## GaN:Y (8.33 cat%), layered hexagonal structure with the layers fixed flat, +3% biaxial strain relative to the wurtzite phase's (0001) plane, one Ga44Y4N48 SQS cell
r²SCAN+rVV10 results
remark: not checked against measurements
film energy relative to the wurtzite-type film: 373.5 meV per formula unit

## a single Ru adatom on Rh(111), unreacted with the surface
r²SCAN+rVV10 results
remark: this method missed its lab check; the slab's magnetism may be an artefact
adsorption energy relative to the isolated gas-phase atom (positive = exothermic): 4.59 eV

## N_O in low-density a-InGaZnO4 (5.24 g/cm³), at the oxygen site bound to gallium at 1.86 and 1.90 Å and to zinc at 2.03 and 2.27 Å prior to defect formation
r2SCAN results
remark: a learned potential made the glass; not checked against measurements, and a related check on crystals missed; a single hole may be bound too weakly; one site in one model; includes a lasting rearrangement of the glass; the holes would rather be in the valence band
effective Hubbard correlation energy U of the defect: 0.46 eV

## LuPPt [P-6m2, hexagonal]
r²SCAN + Boltzmann transport with electron-phonon scattering results
remark: this method missed its lab check; the lattice has imaginary phonons at 295 K in one or more functionals; the phonons aren't converged
a-axis phonon-limited resistivity at 295 K: 31.4 uOhm cm
c-axis phonon-limited resistivity at 295 K: 27.7 uOhm cm
electron-phonon resistivity ρ_e-ph at 295 K (inverse of the orientationally averaged conductivity): 30.1 uOhm cm
electron mean free path λ at 295 K, from the ρλ product and the phonon-limited resistivity: 5.46 nm

## CNb [Fm-3m, cubic], copper interstitial migration
HSE06 on r²SCAN geometries results
remark: not checked against measurements; a hybrid on so coarse a k-mesh is unreliable in a metal
3D migration barrier: 2.34 eV

## Ru(0001) surface with a full monolayer of hydrogen adsorbed at fcc sites, reaction HfCl4 → HfCl3* + Cl*, slab cell with a surface area of 1.01 nm²
rev-vdW-DF2//r²SCAN+rVV10 results
remark: r2SCAN+rVV10 missed its lab check on barriers
activation barrier from the adsorbed state: 1.04 eV
TS energy relative to separated reactants: 0.64 eV

## product complex for MoO2Br2 + Si(OSiH3)3 → MoO2Br + SiBr(OSiH3)3 in the gas phase, doublet; second reactant: a molecular model of an E′ centre, which is a threefold Si with an unpaired electron; surface modeled: silica
ωB97M-V//ωB97X-D3(BJ) results
remark: not checked against measurements
enthalpy relative to the separated reactants at 298 K: -211.4 kJ/mol

## loss of one H atom from adsorbed CH3CH2C to the surface, forming CH3CHC* and H*, on Si-terminated NiSi2(111)
rev-vdW-DF2 results
transition-state C–H bond length for the bond being broken: 1.58 Å
magnitude of the imaginary vibrational wavenumber at the saddle point, slab kept rigid: 958 cm^-1
net QTAIM charge on the adsorbate in the transition state: -1.59 e
zero-point energy contribution to the forward activation barrier: -0.17 eV

## SiH2I* dissociation to SiHI* + H* on Si-terminated PtSi(011) (cell axes ordered b < a < c)
rev-vdW-DF2 results
remark: this method missed its lab check
activation energy from the adsorbed reactant: 0.51 eV

## SiCl4 adsorption on Si(100)-2×1 with a single Br on each atom of every dimer, associative (non-dissociative) adsorption at 0.85 nm⁻²
ωB97M-V//r²SCAN+rVV10 results
remark: not checked against measurements
E_slab+ads − E_slab − E_ads,free: -0.35 eV

## bare GaAs(001)-c(4×4)α, neutral Zn atom on Ga's site, lateral cell area of 1.28 nm²
r²SCAN+rVV10 results
remark: this method missed its lab check; may include the trapping of the dopant's carrier
ΔE(9→top), negative when favorable: -0.49 eV
segregation energy from the ninth atomic layer to the third atomic layer (negative if favourable): -0.14 eV
segregation energy from the ninth atomic layer to the fifth atomic layer (negative if favourable): -0.02 eV
segregation energy from the ninth atomic layer to the seventh atomic layer (negative if favourable): 0.00 eV

## isolated neutral He–Sb atom pair, lowest state found, impact parameter b = 0, vs. E_cm
scalar-relativistic CCSD(T) results
remark: not checked against measurements
minimum interatomic separation R_min in a collision at 1 eV: 2.141 Å
minimum interatomic separation R_min in a collision at 3 eV: 1.617 Å
minimum interatomic separation R_min in a collision at 10 eV: 1.211 Å
minimum interatomic separation R_min in a collision at 30 eV: 0.948 Å
minimum interatomic separation R_min in a collision at 100 eV: 0.681 Å
minimum interatomic separation R_min in a collision at 300 eV: 0.461 Å

## loss of one Br atom from adsorbed Al(CH3)2Br to the surface, forming Al(CH3)2* and Br*, on Al-terminated Al3Ti(110)
RPBE//rev-vdW-DF2 results
remark: an adsorbate has partly split; only an estimate, as no saddle converged; the top lies below the separated reactants or products
activation energy from the adsorbed reactant: -0.08 eV

## gas-phase reaction ZnFCl → ZnCl + F
ωB97M(2)//PBE0-D3(BJ) results
bond strength as the dissociation enthalpy at T = 298 K: 502.1 kJ/mol

## gas-phase reaction ZnMe(NHiPr) → ZnMe(NH2) + propene
transition-state theory on PBE0-D3(BJ) results
remark: not checked against measurements
log10(k∞/s⁻¹) at 200 °C: -15.6
log10(k∞/s⁻¹) at 300 °C: -10.7
log10(k∞/s⁻¹) at 400 °C: -7.2

## the gas-phase dissociative electron attachment e⁻ + AlCl(AsH3) → Al(AsH3) + Cl⁻
PBE0-D3(BJ)//ωB97X-D3(BJ) results
remark: not checked against measurements
thermochemical threshold E_th(0 K): 1.38 eV

## adsorbate-free W(110), C atom (bonded to 3 H and C; C-C 1.51 Å) of intact adsorbed acetone, coverage 0.88 × 10¹⁴ cm⁻²
PBEsol ΔSCF on r²SCAN+rVV10 geometries results
remark: its lab check passed, but had no case like this
C 1s core-electron binding energy (CEBE) from E_F on a scale anchored to one measured line: 284.48 eV

## pseudomorphic Cu overlayer on clean ZrN(100)
r²SCAN+rVV10 results
remark: this method missed its lab check on wetting
formation energy per atom of monolayer 1 relative to the unstrained bulk metal (negative = wetting): 1.15 eV
layer-resolved formation energy per atom, ML 2, relative to unstrained bulk metal: -0.47 eV
layer-resolved formation energy per atom, ML 3, relative to unstrained bulk metal: 0.36 eV
change in surface free energy from the first ML at 0 K, with the metal chemical potential set to the bulk metal: 1.77 J m-2
mean adatom binding energy in the first ML, gas-phase atom reference (positive = bound): 2.98 eV

## amorphous Ga2O3, Ga atom (bonded to 4 O; 3.86 Å from the defect) at an O vacancy holding one H (charge +1; as H on metal; the missing O was bonded to 3 Ga; nearest metals Ga at 1.8 Å, Ga at 2.0 Å, Ga at 2.3 Å, Ga at 3.1 Å and Ga at 3.2 Å)
r2SCAN results
remark: not checked against measurements; a learned potential made the glass; without the cell's charged background, about 0.2 eV higher per unit of positive charge; with the core hole its sign may differ
ΔE_B(Ga 1s, initial state) with respect to the pristine-film Ga average: 0.10 eV
Ga 1s binding energy shift without final-state effects, relative to the same atom in the absence of the defect: -0.20 eV

## the aqueous equilibrium [Sr(H2O)9]²⁺ + C2O4²⁻ ⇌ [Sr(C2O4)(H2O)6] + 3 H2O, ligand, in any protonation state: oxalate
ωB97M-V/SMD//B3LYP-D4 with no outer waters results
remark: this method missed its lab check; the method's mean absolute error on like measurements is 8.1 log units
log10 of the complex formation constant at 25 °C: 7.8
standard-state reaction Gibbs free energy (25 °C): -44.4 kJ/mol

## rupture of the Si–O linkage of Si(OH)3-OSiH3 (a molecular model of SiO2) on attack by HF together with HCl in water, associative reaction path, 1 M etchant as a preformed complex, 3 added explicit waters
ωB97M-V/SMD//B3LYP-D4 results
remark: this method missed its lab check
gas-phase electronic component of the free-energy barrier at 25 °C: -46.0 kJ/mol
implicit solvation contribution to the free energy barrier at 25 °C: 26.5 kJ/mol
zero-point energy contribution to the Gibbs free energy of activation at 25 °C: 18.6 kJ/mol
thermal enthalpy part of the Gibbs energy barrier at 25 °C: -2.8 kJ/mol
entropy correction (-TΔS) to the Gibbs activation energy at 25 °C: 60.8 kJ/mol

## the gas-phase dissociative ionization e⁻ + InF2(OH) → InF(OH) + F⁺ + 2 e⁻
ωB97M-V//ωB97X-D3(BJ) results
remark: not checked against measurements
thermochemical threshold E_th(0 K): 21.89 eV

## C2H6 adsorption on fluorinated monoclinic HfO2(001), bridging F coverage 7.6 nm⁻², associative (non-dissociative) adsorption at 0.95 nm⁻²
r²SCAN+rVV10 results
remark: one of several forms of this termination; the surface is metastable, as it has a lower form
net Bader charge of the adsorbate: 0.04 e
vacuum level shift ΔE_vac due to adsorption: -0.32 eV

## a free-standing (010) film of 6 cation layers cut from monoclinic (P21/c) ZrO2, with 2 H2O taken up on each face per 27 Å² cell
LDA on r²SCAN+rVV10 geometries results
remark: the same calculation in r2SCAN+rVV10 missed its lab check
surface energy (mean of both faces, relative to the crystal and free H2O at 0 K): -0.5 J m-2
binding energy per adsorbed H2O relative to the pristine film (negative for favorable binding): -1.727 eV

## a-Si3N4 with an areal density of 4.3 per nm² for NH2 and 4.3 per nm² for NH, reaction N-H* + Ru(EtCp)2 → N-Ru(EtCp)* + EtCpH (Ru(EtCp)2 = bis(ethylcyclopentadienyl)ruthenium), 1.16 nm² supercell, gas pressure 10 Pa
transition-state theory on optB88-vdW//r²SCAN+rVV10 results
remark: r2SCAN+rVV10 missed its lab check on sticking probabilities; a higher saddle may lie on the way; a lower path may exist; its edge-sharing tetrahedra may be unusually reactive; one patch of a glass that a learned potential made; the slab has a lower form
log10 k_r (reverse reaction, k_r in s⁻¹) at 250 °C: 9.0
log10 of the reactive sticking coefficient at 250 °C: -17.5

## near-interfacial H_i defect in an a-HfO2/a-InGaZn4O7 stack, 2.7 Å from interface 1 in a-HfO2, bonded to 1 O for q = +1 and to 1 Ga + 1 Zn for q = -1
HSE06 results
remark: one site in one model; this method missed its lab check
1H isotropic hyperfine interaction at the main spin-bearing atom, charge state 0: 1333.8 MHz

## wurtzite OZn, substitutional silver impurity at the zinc site, charge +1, spin 1, about Cs symmetry, nucleus: O with 3 Zn at 1.95 to 2.00 Å and 1 Ag at 2.09 Å, 2.09 Å from the atom with the most spin, mean of 2 alike
PBEsol on HSE06 geometries results
isotropic part of the ¹⁷O hyperfine tensor: -6.37 MHz
uniaxial hyperfine constant b of the oxygen-17 nucleus (A∥ = a + 2b): -9.07 MHz
nuclear quadrupole coupling constant of ¹⁷O: -1.37 MHz
site spin magnetisation (Voronoi-cell integration): 0.169 electrons

## monoclinic (P21/c) ZrO2 with Gd on 12.5% and Si on 6.25% of cation sites and compensating vacancies on 3.12% of O sites, fully relaxed, single Zr26Gd4Si2O62 SQS
r²SCAN+rVV10 results
remark: not checked against measurements
tr(ε_∞)/3: 4.61

## loss of one H atom from adsorbed CNH to the surface, forming CN* and H*, on Si-terminated TaSi2(10-12)
RPBE//rev-vdW-DF2 results
remark: the surface itself rearranges; the barrier may be far too high, as the path may not begin at the reactant's lowest pose
activation energy from the adsorbed reactant: 1.30 eV

## breaking of the Si-N bond by F⁻(aq) in silicon nitride modeled as the cluster Si(NH2)2(OH)-NHSiH3, extra explicit waters: 3, etchant: 1 M, mechanism: associative, path: alternative to the lowest found
ωB97M-V/C-PCM//B3LYP-D4 results
remark: this method missed its lab check; ωB97M-V's Si-N barriers are far below those from measured etch rates
Gibbs energy of activation at 25 °C taken as the largest increase from the reactants or any preceding minimum: 81.4 kJ/mol

## the Cu vacancy on fcc Cu(100), in a larger cell of 175 sites, ideal cut
RPBE results
remark: not checked against measurements
formation energy with respect to the bulk: 0.44 eV

## combined attack of HF and H3O⁺ in aqueous solution that cleaves the Si–N bond at a SiF-NH vertex of the Si4(NH)6 cage (silicon nitride cluster model, H on the other vertices), with 3 extra waters treated explicitly, 1 mol L⁻¹ preassembled etchant, via an associative path other than the lowest path identified
PBE0-D3(BJ)/SMD//B3LYP-D4 results
remark: this method missed its lab check; ωB97M-V's Si-N barriers are far below those from measured etch rates
Gibbs energy of activation at 25 °C taken as the largest increase from the reactants or any preceding minimum: 27.8 kJ/mol